Computed values

Ti(CH3)2Cp adsorbed on Al-terminated Al3Ti(110) by rev-vdW-DF2 -> minimum bond length from adsorbed-species titanium to surface aluminum 2.88 Å, nearest-neighbor distance from adsorbate Ti to surface Ti 2.95 Å, minimum bond length from adsorbed-species carbon to surface aluminum 2.07 Å, d_max(Ti-C) within the adsorbate 2.52 Å, longest intra-adsorbate C-C bond length 1.43 Å